DFT results

| compound | symmetry | case | theory | result |
|---|---|---|---|---|
| cubic GaAs | #216 | substitutional C on the As site at the As core of the undissociated 60° dislocation, Burgers vector 1/2⟨110⟩, line along ⟨110⟩, glide plane (111), core structure: glide set, with a 5/7 ring and a single period, one defect per 16.0 Å of line | r2SCAN meta-GGA | distance from C to its nearest atom (in the bulk, charge -1) 2.04 Å; Löwdin charge of C (in the bulk, charge -1) -0.75 e |
| cubic Cu | #225 | carbon interstitial at the 60-degree dislocation with a 1/2⟨110⟩ Burgers vector, b = 1/2⟨110⟩, line direction ⟨110⟩, slip plane (111), defect spacing of 7.6 Å along the line | DFT (PBEsol) | distance from C to its nearest atom (at the core) 1.9 Å; Löwdin charge of C (at the core) -1.39 e; distance of its best site from the core's centre 3.3 Å; excess Voronoi volume of its best site in the clean core 4.4 % |
| cubic Si | #227 | Si-site C impurity at the Frank partial bounding an extrinsic stacking fault, Burgers vector 1/3⟨111⟩, line along ⟨110⟩, fault plane (111), core structure: 5/7 ring, with every atom fourfold, one defect per 15.4 Å of line | r2SCAN meta-GGA | distance from C to its nearest atom (at the core, charge 0) 1.92 Å; Löwdin charge of C (at the core, charge 0) -0.84 e; distance of its best site from the core's centre (charge 0) 3.1 Å; excess Voronoi volume of its best site in the clean core (charge 0) -11.9 % |
| AlAs | F-43m | C on Al's site at the antiphase boundary on (110), after sliding sideways from the ideal structure, charge +1 | r2SCAN meta-GGA | distance from C to its nearest atom (on the site nearest the fault plane) 2.109 Å; distance from C to its nearest atom (far from the fault) 2.104 Å |
| cubic InP | #216 | C_In at the P core of the 30° Shockley partial dislocation, Burgers vector 1/6⟨112⟩, line along ⟨110⟩, glide plane (111), core structure: glide set, with its core atoms paired along the line, one defect per 16.7 Å of line | r2SCAN meta-GGA | distance from C to its nearest atom (at the core, charge 0) 1.82 Å; Löwdin charge of C (at the core, charge 0) -0.52 e; Hirshfeld moment of C (at the core, charge 0) 0.41 μB; distance of its best site from the core's centre (charge 0) 2.9 Å; excess Voronoi volume of its best site in the clean core (charge 0) 1.2 % |
| cubic W | #229 | C interstitial at the 1/2⟨111⟩ edge dislocation, b = 1/2⟨111⟩, line direction ⟨112⟩, slip plane (110), defect spacing of 7.7 Å along the line | DFT (PBEsol) | distance from C to its nearest atom (at the core) 2.06 Å; Löwdin charge of C (at the core) -0.70 e; distance of its best site from the core's centre 1.9 Å; excess Voronoi volume of its best site in the clean core 5.7 % |
| cubic Fe | #229 | C interstitial at the 1/2⟨111⟩ edge dislocation, b = 1/2⟨111⟩, line direction ⟨112⟩, slip plane (110), defect spacing of 7.0 Å along the line | RPBE | distance from C to its nearest atom (at the core) 1.9 Å; Löwdin charge of C (at the core) -1.00 e; distance of its best site from the core's centre 1.8 Å; excess Voronoi volume of its best site in the clean core 5.7 % |